First-principles data

r²SCAN run on CaZn₃Ga₂ (space group Immm, orthorhombic) finished: reflectance at 450 nm = 68 %, reflectance at 550 nm = 66 %, reflectance at 633 nm = 64 %, reflectance at 650 nm = 64 %
r²SCAN run on CaIr₃Si₂ (space group Imma, orthorhombic) finished: reflectance at 450 nm = 45 %, reflectance at 550 nm = 37 %, reflectance at 633 nm = 48 %, reflectance at 650 nm = 50 %
r²SCAN run on WPd₂Cu (space group R3m, rhombohedral) finished: reflectance at 450 nm = 59 %, reflectance at 550 nm = 59 %, reflectance at 633 nm = 60 %, reflectance at 650 nm = 61 %
r²SCAN run on SrPtAl3 (space group Pnma) finished: reflectance at 450 nm = 47 %, reflectance at 550 nm = 49 %, reflectance at 633 nm = 50 %, reflectance at 650 nm = 51 %